compound, system, method, remark, quadrupole interaction constant C_Q of the ⁷¹Ga nucleus [MHz]
non-crystalline In–Ga–Zn oxide with [In]:[Ga]:[Zn] = 1:3:2, "Ga atom (bonded to 4 O; 3.62 Å from the defect) at an O vacancy holding one H (charge -1; as H on metal; the missing O was bonded to 2 In, 1 Ga and 1 Zn; nearest metals Ga at 1.8 Å, In at 1.9 Å, Zn at 2.6 Å, In at 3.0 Å and Ga at 3.6 Å)", HSE06 on r2SCAN geometries, "such values missed their lab check; a learned potential made the glass; it may ionize in a larger cell; metals trap two of the electrons, and in HSE06 such forms are almost never as stable as charge +1", -18.1
non-crystalline Ga2O3, "Ga atom (bonded to 4 O; 1.57 Å from the defect) at an O vacancy holding one H (charge -1; as H on metal; the missing O was bonded to 3 Ga; nearest metals Ga at 1.3 Å, Ga at 1.6 Å, Ga at 2.6 Å, Ga at 3.5 Å and Ga at 3.5 Å)", LAK on r2SCAN geometries, "such values missed their lab check; a learned potential made the glass; metals trap two of the electrons, and in HSE06 such forms are almost never as stable as charge +1", 23.0